Pd4Au3 [C2/m]; v2-sregTM; average DOS within approximately ±0.4 eV of the Fermi level 1.105 states/eV per atom
full-Heusler FeCo2Ge; r²SCAN (remark: doubtful: the average over energy may be far from the value at the Fermi level itself, and can even change the other way); average DOS within approximately ±0.4 eV of the Fermi level 0.270 states/eV per atom; spin polarization near E_F 10.48 %
Hf3Ta2S3Se7 [P3m1], I at the Se position (ISe) (site 4 of 7), substitution level 1/21; r2SCAN+SOC; average DOS within approximately ±0.4 eV of the Fermi level 0.355 states/eV per atom
Fe2Si (diiron silicide) [P-3m1], Cr at the Si position (CrSi), substitution level 1/12; GGA-PBEsol (remark: doubtful); average DOS within approximately ±0.4 eV of the Fermi level 0.724 states/eV per atom; spin polarization near E_F 17.04 %; total spin moment m_s of the cell 22.35 Bohr magnetons; maximum spin magnetic moment on a single atom 2.532 Bohr magnetons
In10N2AsP5Sb2 [Pm]; GGA-PBEsol; average DOS within approximately ±0.4 eV of the Fermi level 0.096 states/eV per atom; formation energy referenced to the R3m phases of In5NAs3Sb and In5NP3Sb 1.756 meV atom⁻¹
Ni2ZnSn2Pb2 [Cm]; LDA; average DOS within approximately ±0.4 eV of the Fermi level 0.444 states/eV per atom
Hf6Zr2N [Fm-3m]; r²SCAN; average DOS within approximately ±0.4 eV of the Fermi level 0.994 states/eV per atom
Hf4IrPd [P4/mcc], Pt at the Pd position (PtPd), substitution level 1/4; GGA-PBEsol; average DOS within approximately ±0.4 eV of the Fermi level 1.115 states/eV per atom
Zr2Ti3Ir [R-3m], W at the Ti position (WTi), substitution level 1/12; r2SCAN+SOC; average DOS within approximately ±0.4 eV of the Fermi level 1.052 states/eV per atom
WSnS4 [Cm], Nb at the W position (NbW), substitution level 1/6; LDA; average DOS within approximately ±0.4 eV of the Fermi level 0.428 states/eV per atom
IrAgBi2O8 [P2/m], Te at the Bi position (TeBi), substitution level 1/4; HSE; average DOS within approximately ±0.4 eV of the Fermi level 0.275 states/eV per atom
Ti3Rh6SnGe2 [Immm]; HSE12; average DOS within approximately ±0.4 eV of the Fermi level 0.158 states/eV per atom; formation energy referenced to the I4/mmm phases of TiRh2Sn and TiRh2Ge 6.410 meV atom⁻¹
MoCoP [Pnma], neutral vacancy on the Mo sublattice (VMo), periodic cell with 24 atoms; GGA-PBEsol; average DOS within approximately ±0.4 eV of the Fermi level 0.732 states/eV per atom
MgPtNiAl [F-43m], neutral Al-on-Ni antisite, 32-atom cell; LDA; average DOS within approximately ±0.4 eV of the Fermi level 0.418 states/eV per atom
Ta4WSe10, free-standing 2D crystal; r²SCAN; average DOS within approximately ±0.4 eV of the Fermi level 0.413 states/eV per atom
TaNb4W5 [P4/mmm]; BEEF-vdW; average DOS within approximately ±0.4 eV of the Fermi level 0.749 states/eV per atom